DFT results

Crystal & Space group & System & Method & Result \\
\hline
wurtzite aluminium phosphide & - & (10$\bar{1}$0) surface, d$_{slab}$ = 6.7 Å & PBEsol & surface energy 0.85 J/m2 \\
simple cubic Ge & Pm-3m & neutral O interstitial, 32-atom cell & PBE & largest shift of a host atom 0.099 Å \\